uncovered Nb(110) surface, reaction NH3 → NH2* + H* (dissociative adsorption), 1.23 nm² cell
functional: RPBE//r2SCAN+rVV10
remark: r2SCAN+rVV10 missed its lab check on barriers
activation barrier (from the adsorbed state): 0.85 eV
transition-state energy (relative to the separated reactants): 0.25 eV
reverse barrier: 1.82 eV

clean GaN(10-10), C atom (bonded to 3 H and Pt; C-Pt 2.04 Å; one of 2 alike) of intact adsorbed Pt(MeCp)Me3, coverage 1.01 per nm²
functional: HSE06 ΔSCF on r2SCAN+rVV10 geometries
remark: not checked against measurements; partly dissociated, with a bond stretched by over 18%; at best metastable, as a reacted form is lower
core-level C 1s binding-energy shift (relative to C bonded to 3 H and Pt in gaseous Pt(MeCp)Me3): -0.34 eV

MgAl2O4 spinel, P_Mg
functional: HSE06
distance from the P atom to its nearest neighbour, O (charge -1): 1.96 Å
displacement of the P atom from the lattice site (charge -1): 0.59 Å

monoclinic HfO2 (-111) surface after fluorination (18.3 × 10¹⁴ F atoms/cm²), surface F atom (bonded to 2 Hf; 1.3 Å below the adsorbate-free surface's top heavy atom) beside intact adsorbed Si(OEt)4, coverage 0.76 per nm²
functional: r2SCAN ΔSCF on r2SCAN+rVV10 geometries
remark: its lab check passed, but had no case like this; the surface is metastable, as it has a lower form; a bond of the surface opens
core-level F 1s binding energy (from the vacuum level of the adsorbate-free surface, calibrated to one measured line): 693.08 eV

B on Ni's site in amorphous Ni55W45, mean over sites
functional: RPBE on r2SCAN geometries
remark: not checked against measurements; a learned potential made the glass
substitution energy (against bulk B and bulk Ni): 0.06 eV

Ta(110) (clean surface), N atom (in C6H18N3Ti; bonded to 2 C and Ti, and to Ta of the surface; one of 2 alike) of the adsorbed product of the step Ti(NMe2)4 → Ti(NMe2)3* + NMe2*, coverage 0.81 per nm²
functional: r2SCAN+rVV10
remark: the product may have lower forms
shortest bond length N-C: 1.47 Å
longest bond length N-C: 1.48 Å
bond length N-Ti: 2.07 Å
bond length N-Ta (to the surface): 2.24 Å
height above the adsorbate-free surface's top heavy atom: 2.5 Å

HfS2 (P-3m1) with Cl replacing 1.04% of the S atoms, i.e. 3.1×10²⁰ Cl atoms per cm³, bulk layered crystal, periodic array of neutral dopants, at the undoped r2SCAN+rVV10 lattice
functional: r2SCAN on r2SCAN+rVV10 geometries
remark: not checked against measurements
change from spin-orbit coupling in the Fermi level's depth in the band (undoped host with as many electrons in rigid bands): 0.000 eV

Si0.5Ge0.5(100) (2×1), H-capped on every dimer atom, with 6.5 nm⁻² of the H exchanged for F, recoil ejection of Si from the surface, kick along the outward normal to the Si atom and not to its ligands, which has 3 Si-F and 1 Si-Ge bonds to the surface or its ligands and lies 0.98 Å below the highest atom, 1.22 nm² cell at 0 K, one trajectory after a recoil of 5.487 eV
functional: r2SCAN molecular dynamics
gain in potential energy (at 29.43 fs): 4.17 eV
gain in potential energy (at 58.85 fs): 3.82 eV

gaseous fluorotrimethylsilane (SiMe3F), F atom (bonded to Si), isolated molecule
functional: all-electron r2SCAN ΔSCF on r2SCAN+rVV10 geometries
core-level F 1s binding-energy shift (relative to F bonded to H in gaseous HF): -2.43 eV

an O vacancy with added N near the interface of amorphous Al2O3 on amorphous InGaZnO4, 6.6 Å into the amorphous InGaZnO4 from interface 2
functional: r²SCAN
remark: one site in one model; one charge is only metastable; the glass itself may hold the carrier; the defect moves or rebonds away from this site; includes a wider rearrangement of the stack; an unsure charge correction; the same calculation in HSE06 missed its lab check
transition level above valence band of amorphous InGaZnO4 (+4/+3): 1.77 eV

Co (space group P6_3/mmc), free-standing 1.84 nm thick (11-20) film, 15 atomic layers, 300 K, current along [1-100]
functional: RPBE on rescaled PBEsol geometries
remark: not checked against measurements; a lower magnetic state may have been missed
ballistic conductance per width: 18.2 G₀/nm
ballistic conductance per cross-sectional area: 0.749 ×10¹⁵ S/m²
ratio to the bulk's ballistic conductance per area: 0.723
ratio to the bulk's conductivity (at the same constant relaxation time): 0.737
share of the ballistic conductance in the majority spin channel: 56 %

α-Al2O3 (space group R-3c), C on O's site next to Zn on Al's site, charge +2, spin 1/2, about C1 symmetry, nucleus: Zn with 3 O at 1.85 to 2.13 Å and 1 C at 2.11 Å, part of the defect, 2.11 Å from the atom with the most spin
functional: r2SCAN on HSE06 geometries
quadrupole coupling eQVzz/h of ⁶⁷Zn: -28.9 MHz
net spin on the atom (in its Voronoi cell): 0.046 electrons